CCSD(T) with measured sublimation enthalpies run on the reaction MoO2(acac)2(g) + 4 HCOOH(g) → Mo(s) + 11 HCHO(g) + 3 CO(g), acac: acetylacetonate finished: reaction enthalpy ΔH at T = 298 K = 12.08 eV
ωB97M-V//ωB97X-D3(BJ) run on the reactant complex of the gas-phase ligand exchange SnCl2 + SiH2I2 → SnClI + SiH2ClI, singlet (remark: not checked against measurements) finished: ΔH(298 K) relative to separated reactants = -31.9 kJ/mol
rev-vdW-DF2//r2SCAN+rVV10 run on a-SiO2 with a free-OH surface coverage of 1.4 groups/nm², etch step (*O)3Si(OH) + HF(g) + NH3(g) → (*O)3SiF + H2O(g) + NH3(g) (HF replacing OH, with NH3 as the proton's relay), initial d(Si-O) = 1.62, 1.63, 1.65, 1.66 Å at the reacting Si, 1.62 Å bond broken, cell area 1.45 nm² (remark: r2SCAN+rVV10 missed its lab check on barriers; a lower path may exist; one patch of a glass that a learned potential made; one site of one small amorphous model; the surface is metastable, as it has a lower form) finished: E_act (adsorbed reactants → TS) = 0.69 eV, transition state energy ETS referenced to the free reactants = -0.76 eV, reverse barrier from an intermediate = 0.46 eV, overall Ea (max. rise from any state to a later one, incl. desorption) = 1.08 eV
r2SCAN run on In-Ga-Zn oxide (amorphous, 1:4:1 metal atomic ratio), Ga atom (bonded to 4 O; 3.12 Å from the defect) at an O vacancy holding one H (charge -1; as H on metal; the missing O was bonded to 1 In and 3 Ga; nearest metals Ga at 1.8 Å, Ga at 2.0 Å, In at 2.5 Å, Ga at 2.5 Å and Ga at 3.1 Å) (remark: not checked against measurements; a learned potential made the glass; metals trap two of the electrons, and in HSE06 such forms are almost never as stable as charge +1; without the cell's charged background, about 0.2 eV higher per unit of positive charge; with the core hole its sign may differ) finished: Ga 1s binding energy shift without final-state effects, relative to the Ga average in the defect-free film = -0.02 eV, Ga 1s BE shift (initial state only, same atom, defective minus pristine) = -0.08 eV
r2SCAN run on excess fluorine atom in a-W64B20N16, average over simulation cells, zero-point energy not included (remark: not checked against measurements; one hop may have a higher saddle; a cell of the glass isn't fully settled; the settled glass's own saddles weren't calculated, which makes the barrier unsure; an unconverged hop may be higher; leaves out a cell with no converged saddle; for H in metallic glasses such barriers are mostly above the measured ones; a learned potential made the glass) finished: activation energy of permeability (per atom, from F2 gas) = 0.54 eV
r2SCAN+rVV10 run on aminated m-HfO2(001) (3.8 bridging NH2, 3.8 bridging OH per nm²) with adsorbed H2O2, 0.95 intact molecules per nm² (remark: not checked against measurements; the surface is metastable, as it has a lower form) finished: adsorption energy E_ads (negative = exothermic) = -1.11 eV
HSE06 run on ZrHfO4 (space group Pc), Hf-site Ti complexed with Zr-site Y, polar orthorhombic phase, Hf and Zr in alternate (001) planes, charge 0, spin 1/2, about C1 symmetry, nucleus: Ti with 7 O at 1.93 to 2.29 Å, part of the defect, 2.03 Å from the atom with the most spin (remark: transition-metal guests' couplings missed their lab check; a lower, rearranged state exists; much of the isotropic part may be the PAW potential's error; the orbital term is left out, and may be large) finished: A_iso(⁴⁷Ti) = 3.97 MHz
transition-state theory on r2SCAN+rVV10 with PBEsol's prefactor run on a single Co adatom on Ru(0001) with Sb in a quarter of its top layer (remark: not checked against measurements; the slab's magnetism may be an artefact; the added element's arrangement is assumed; the prefactor is assumed, and may be tenfold off) finished: kex per path, adatom ↔ surface atom (T = 25 °C) = 0.16 s⁻¹, kex per path, adatom ↔ surface atom (T = 100 °C) = 73 s⁻¹, kex per path, adatom ↔ surface atom (T = 250 °C) = 78000 s⁻¹, kex per path, adatom ↔ surface atom (T = 400 °C) = 3.7e+06 s⁻¹